Computed values

## Co$_3$NiCu$_3$ [Imm2, No. 44], (010) facet, 5.2 Å thick film
DFT (r2SCAN) results
work function: 4.55 eV

## SnAsSe$_3$ [P6$_3$mc, No. 186], sheet, layer count 2
MS-PBEl results
work function: 4.97 eV

## MoNi$_2$ [P6/mmm, No. 191], (10-11) facet, 10.2 Å thick film
GAM results
work function: 4.56 eV

## Sc$_4$Co$_2$Cu [R-3m, No. 166], (0001) facet, 14.1 Å thick film
HISS results
work function: 2.86 eV

## HfCoAl$_2$, (001) film, thickness t ≈ 13 Å (ordered-cell indices), Sn substitution at the outermost Al sites
HISS results
work function: 4.81 eV

## CaYCu$_2$Ge$_2$ [P-3m1, No. 164], (11-20) facet, 4.2 Å thick film
DFT (r2SCAN) results
work function: 3.20 eV

## TiWN [I4$_1$md, No. 109], (110) facet, 6.0 Å thick film
DFT (LDA) results
work function: 3.93 eV

## SrLa$_4$Te$_5$ [I4/mmm, No. 139], (100) facet, 9.1 Å thick film
HSEsol results
work function: 2.74 eV